DFT results

According to hybrid DFT (HSE06), Se_S in free-standing monolayer 1T-SnS2 (remark: a lower bound, as the guest's own compounds aren't counted; not checked against measurements) has an uncharged-defect formation energy (Sn-rich, μ_Se from solid Se) of -0.58 eV and an uncharged-defect formation energy (S-rich, μ_Se from solid Se) of 0.10 eV. According to ωB97M-V without VV10//ωB97X-D3(BJ), gaseous SiH2FBr (name: bromofluorosilane) has a net dipole moment of 1.32 D and a static isotropic electronic polarizability α_iso of 7.03 Å³. According to HSE06 on r2SCAN+rVV10 geometries, B-doped wurtzite GaN with B on 8.33% of cation sites ((0001) film, εxx = εyy = +2%, single SQS cell (Ga44B4N48)) (remark: this method missed its lab check) has a calculated band-gap energy (counting any defect levels) of 3.25 eV. According to a collision-limit estimate on ωB97M(2)//PBE0-D3(BJ), the gas-phase reaction PbCl2 → PbCl + Cl (remark: not checked against measurements; spin-orbit coupling is treated only roughly) has a log10 of the upper-bound first-order rate constant (s⁻¹) in the high-pressure limit at 200 °C of -20.0, a log10 of the upper-bound first-order rate constant (s⁻¹) in the high-pressure limit at 300 °C of -13.7 and a log10 of the upper-bound first-order rate constant (s⁻¹) in the high-pressure limit at 400 °C of -9.4.